{"formula": "unpassivated (110) face of rutile-structured GeO2", "case": "ordered monolayer of the carboxylic acid C9H18O2 (R-COOH → RCOO* + H*, R = octyl, H* on a surface anion), areal density 2.8 nm⁻², 1-molecule supercell", "xc": "r²SCAN+rVV10 on rev-vdW-DF2 geometries", "remark": "not checked against measurements; sensitive to the slab's thickness", "grafting energy per molecule from the vapour onto the ungrafted surface (favourable when negative) [eV]": -2.91}
{"formula": "monoclinic HfO2", "sg": "P21/c", "case": "interstitial Ir, charge +2, spin 1/2, about Ci symmetry, nucleus: Hf with 7 O at 2.04 to 2.25 Å and 1 Ir at 2.58 Å, 2.58 Å from the atom with the most spin, mean of 2 alike", "xc": "PBEsol on HSE06 geometries", "net spin within the atom's Voronoi cell [electrons]": -0.003}
{"formula": "clean (111) surface of copper", "case": "band of the antisymmetric Si-C stretch of CH3 bonded to Si (mixed with the rock of CH3 bonded to Si; 2 modes per cell) at the reacting site after the step SiMe3(NMe2) → SiMe3* + NMe2*, A_cell = 0.9 nm²", "xc": "rev-vdW-DF2", "remark": "not checked against measurements; the product may have lower forms", "out-of-plane IR intensity per cell [km/mol]": 0.1}
{"formula": "reaction Ru(Me-amd)2* + O* → Ru(CH3NC(CH3)NCH2)(Me-amd)* + OH* on Ru(10-15)", "case": "Me-amd: N,N'-dimethylacetamidinate", "xc": "harmonic transition-state theory on r²SCAN+rVV10//rev-vdW-DF2", "remark": "the same calculation in rev-vdW-DF2 missed its lab check on barriers; the barrier may be far too high, as the path may not begin at the reactant's lowest pose", "log10 of the site-normalized forward rate constant in s⁻¹ at unit coverages, 200 °C": -5.9, "log10 of the site-normalized forward rate constant in s⁻¹ at unit coverages, 300 °C": -2.7, "log10 of the site-normalized forward rate constant in s⁻¹ at unit coverages, 400 °C": -0.4, "log10 of the reverse rate constant in s⁻¹ at 300 °C, per site at unit coverages": -2.6}
{"formula": "TiC", "sg": "Fm-3m", "case": "Os diffusion via vacancies, occupying the C lattice site, associated with a missing C atom", "xc": "r²SCAN", "remark": "not checked against measurements", "solute–vacancy binding enthalpy at 0 K (positive when the pair is bound) [eV]": 0.82}
{"formula": "the reaction SiH3OCH(CH3)2* → CH3CH(CH3)O* + SiH3* on Si/Ti-terminated C54-TiSi2(131) (axes a < b < c)", "xc": "rev-vdW-DF2", "remark": "not checked against measurements", "reaction energy relative to isolated adsorbed species, without coadsorbate interactions [eV]": -0.80}
{"formula": "gas-phase dissociative ionization e⁻ + SbMe2(tBu) → SbMe2⁺ + tBu + 2 e⁻", "xc": "B2GP-PLYP-D3(BJ)//ωB97X-D3(BJ)", "remark": "not checked against measurements", "thermodynamic energy threshold E_thr at 0 K [eV]": 9.63}
{"formula": "N2O on acac-precovered Mo(110) (2.3 acac/nm²)", "case": "1.75 nm² cell, acac: acetylacetonate", "xc": "r²SCAN+rVV10//rev-vdW-DF2", "remark": "the same calculation in rev-vdW-DF2 missed its lab check on clean surfaces; the layer rearranges into a higher form than its reference, and a lower one may exist; an adsorbed state may be short-lived; it may split as it lands; the layer has a lower arrangement that the search missed", "chemisorption or physisorption energy (negative if bound) [eV]": -3.08}
{"formula": "Q³ α-cristobalite SiO2(101) surface (4.9 SiOH nm⁻²)", "case": "band of the Si-O stretch of OH bonded to Si (mixed with the motion of the slab's own bonds; the lower in wavenumber of 2 such; one mode per cell) at the reacting site after the step O-SiMe3* + ZrCl4 → O-ZrCl3* + SiMe3Cl (earlier: SiMe3(NMe2) binds at O-H and loses NMe2 as HNMe2), A_cell = 1.6 nm²", "xc": "GGA-PBEsol", "remark": "not checked against measurements; the product may have lower forms; rough, from few k-points", "sum of the two in-plane components of the infrared intensity per cell [km/mol]": 100}
{"formula": "Si on Hf's site near the interface of HfO2 on Si(001)", "case": "2.4 Å into the amorphous HfO2 from interface 2, the lower (001) face of Si against HfO2, at a site bonded to 7 O, Fermi level at the VBM of Si, against Si and hcp Hf", "xc": "HISS", "remark": "one site in one model; a hybrid's energy for a metal is a doubtful reference; not checked against measurements", "ΔH_f (q = 0) [eV]": 3.29}
{"formula": "amorphous indium gallium zinc oxide with an atomic ratio of In:Ga:Zn = 10:1:1", "case": "In atom (bonded to 5 O at 2.05 to 2.24 Å), pristine structure from quench run 7", "xc": "LAK on r²SCAN geometries", "remark": "such values missed their lab check, which had only other elements; a learned potential made the glass", "nuclear quadrupole interaction constant C_Q(¹¹⁵In) [MHz]": -139}
{"formula": "gaseous CaO", "case": "name: calcium monoxide", "xc": "G0W0@ωB97X-D3(BJ)//ωB97X-D3(BJ)", "vertical ionization energy from occupied level 1 (counted from the HOMO, degenerate levels as one) [eV]": 6.3}
{"formula": "Ni3Si", "sg": "Pm-3m", "case": "Re diffusion via vacancies, occupying the Ni lattice site, associated with a missing Ni atom", "xc": "r²SCAN", "remark": "this method missed its lab check", "activation energy of diffusion at a fixed vacancy concentration [eV]": 1.01}
{"formula": "surface reaction CH3CH2OH(ads) → CH2CH2OH(ads) + H(ads) on Ir(111) precovered with 1.9 ethylcyclopentadienyl groups per nm²", "case": "lateral cell area: 1.61 nm²", "xc": "optB88-vdW//rev-vdW-DF2", "remark": "the same calculation in rev-vdW-DF2 missed its lab check on clean surfaces' barriers", "activation barrier relative to the adsorbed reactant [eV]": 1.02, "reverse activation barrier from the separately adsorbed products [eV]": 0.90}
{"formula": "initially bare amorphous InGaZnO4, then modified (added HCl: 6.0 per nm²)", "case": "recoil ejection of ZnCl from the surface, kick along the outward normal to the group ZnCl as a whole, which has 1 Zn-O and 2 Zn-Cl bonds to the surface and whose Zn lies 1.76 Å below the highest atom, 1.16 nm² cell at 0 K, one trajectory after a recoil of 4.814 eV, the departing fragment being the kicked atoms with any ligands that hung on them, less any that have broken away", "xc": "r²SCAN molecular dynamics", "remark": "may be off, as the trajectory didn't conserve energy well; a learned potential made the glass", "restoring force on the departing fragment at 17.8 fs [eV/Å]": 1.47, "restoring force on the departing fragment at 35.8 fs [eV/Å]": 1.32, "restoring force on the departing fragment at 55.3 fs [eV/Å]": 1.33, "restoring force on the departing fragment at 79.3 fs [eV/Å]": 1.56, "restoring force on the departing fragment at 106.3 fs [eV/Å]": 1.25, "restoring force on the departing fragment at 139.3 fs [eV/Å]": 0.77}
{"formula": "amorphous indium gallium zinc oxide with an atomic ratio of In:Ga:Zn = 4:1:1", "case": "In atom (bonded to 5 O; 3.23 Å from the defect) at an O vacancy with one H 2.9 Å away (charge -1; as H on metal; the missing O was bonded to 3 In and 1 Zn; the metals nearest to the vacant site are In at 1.9 Å, In at 2.1 Å, Zn at 2.2 Å, In at 2.2 Å and In at 3.6 Å)", "xc": "HSE06 on r²SCAN geometries", "remark": "such values missed their lab check, which had only other elements; a learned potential made the glass; it may ionize in a larger cell; metals trap two of the electrons, and in HSE06 such forms are almost never as stable as charge +1; the sign means little, as η is near 1", "nuclear quadrupole interaction constant C_Q(¹¹⁵In) [MHz]": 286}